{"compound": "CaNbP₂", "space_group": "R-3m", "method": "PET-OMAD-S (machine-learned potential)", "atomic volume [Å³/atom]": 18.8}